DFT results

short-circuited Rh(111)/Hf₀.₅Zr₀.₅O₂(111)/Rh(111) capacitor with the film in the ferroelectric Pca2_1 phase, 6 cation planes thick, ordered alloy, fcc Rh strained to fit the film, abrupt single-domain model, polarization counted from cubic fluorite, with 1/2 F added for each outermost cation at its top interface, polarized toward the top interface, at the interface that the polarization points toward by r²SCAN+rVV10 (remark: not checked against measurements; the film became distorted at an interface; the film reconstructed here) → max. height of film O above the film's terminating cation layer 0.97 Å
ferroelectric Pca2_1 HfO₂(001) film sandwiched between W(110) electrodes under short-circuit conditions, 8 cation planes thick, bcc W strained to fit the film, abrupt single-domain model, polarization counted from cubic fluorite, with 1/2 O added and 1/2 H added for each outermost cation at its top interface, polarized toward the top interface, at the interface that the polarization points toward by r²SCAN+rVV10 (remark: not checked against measurements) → max. height of film O above the film's terminating cation layer 1.40 Å